DFT results

Task: estimate the r2SCAN+rVV10 result for interstitial nickel in In3AlAs4 in P-43m (chemically ordered alloy).
Answer: distance from the Ni atom to its nearest neighbour, As (charge +1) 2.37 Å